Computed values

1. trigonal vanadium oxide (V2O) (P-3m1): r²SCAN density 6.249 g/cm³, mean distance to the nearest neighbour 2.077 Å, lattice constant a 2.678 Å, lattice constant c 5.043 Å, mean distance from the V site to its 3 nearest neighbours 2.077 Å